When gaseous Co(OH) (name: hydroxocobalt) is calculated with B2GP-PLYP-D3(BJ)//ωB97X-D3(BJ) (remark: not checked against measurements), the adiabatic ionization energy is 7.81 eV, the vertical electron affinity is 1.19 eV, the adiabatic electron affinity is 1.26 eV and the anion vertical detachment energy is 1.35 eV.